At the PBEsol against the same mixture relaxed again level, Ba13Au14Bi14 (P-3) (compare: mixture) shows a PBEsol energy relative to the mixture of competing phases of 34 meV/atom.
According to r2SCAN meta-GGA, a Cs9Pd5C5(10-11) slab (R-3) has an E_vac − EF of 1.64 eV.
At the r2SCAN+rVV10 level, KNa3Ga4Te8 (P21) shows a crystallographic density Dx of 4.52 g cm⁻³, an E_compound − E_competing phases of 25 meV/atom and a cohesive energy per atom of 2.99 eV per atom.
According to r2SCANh, Mg2CdSb2 (Ibca) has a formation energy per atom of -0.39 eV per atom.
According to r2SCAN meta-GGA, Ti3Ru5B2 (P4/mbm) has a net spin moment of 0.00 Bohr magnetons per atom.
According to r2SCAN meta-GGA, La2YThN4 (Imma) has a volume per atom of 17.2 Å^3/atom.
According to r2SCAN meta-GGA, CuAu3Al2 (Pmn21) has an elastic shear modulus of 37 GPa and an E of 102 GPa.
At the the study of doping limits (r2SCAN, against HSE06's band edges) level, ordered Mg0.5Zn0.5O (R-3m) shows an E_pin(p-type) − E_VBM of 0.54 eV and an upper limit of the Fermi level under n-type doping, measured down from the CBM of 0.65 eV.
According to r2SCAN meta-GGA, Ga3F8 (Immm) has a formation energy per atom of -2.77 eV per atom.
According to DFT (PBEsol), HfTiNbC3 (Imm2) has a volume per atom of 11.1 Å^3/atom.
According to r2SCAN+U, Ba16Cu7ThHfTe7O48 (Amm2) has a formation energy per atom of -2.28 eV per atom.
At the r2SCAN meta-GGA level, Li8Mg3Zn3S10 (Pmm2) shows a crystallographic density Dx of 2.46 g cm⁻³, an E_compound − E_competing phases of 27 meV/atom and a cohesive energy per atom of 3.55 eV per atom.
According to r2SCAN+rVV10, CsNaCuTaTe2Se2 (Ama2) has a volume per atom of 34.9 Å^3/atom.
According to r2SCAN meta-GGA, ThNH (R-3m) has an elastic shear modulus of 56 GPa and an E of 145 GPa.
At the r2SCAN meta-GGA level, LiCaZnSiC6 (Cm) shows a computed band gap Eg of 0.00 eV.
At the DFT (PBEsol) level, SmPd2Pb (Pmma) (remark: 4f moments left out) shows a net spin moment of 0.00 Bohr magnetons per atom.
According to DFT (PBEsol), Na9Ti3AlAs8 (C2) has a volume per atom of 24.4 Å^3/atom.
At the r2SCAN meta-GGA level, a Cu7Si2(001) slab (Cmcm) (slab: large) shows a hydrogen adsorption energy calculated with the r²SCAN functional of 0.26 eV.
According to r2SCAN+rVV10, YCdScTe4 (Imma) has a computed band gap Eg of 0.24 eV.
At the r2SCAN+rVV10 level, CuCdAlTe3 (Cm) shows a formation energy per atom of -0.42 eV per atom.
At the r2SCAN+rVV10 level, Ag2HgSnTe2S2 (C2) shows a computed band gap Eg of 0.22 eV.
At the r2SCAN meta-GGA level, an Ac2NTe(102) slab (P4/nmm) shows an E_surf of 0.51 J m-2.
According to r2SCAN+rVV10, Ga14Se19 (C2) has a net spin moment of 0.00 Bohr magnetons per atom.
According to r2SCAN meta-GGA, HfNb2C2 (R-3m) has a net spin moment of 0.00 Bohr magnetons per atom.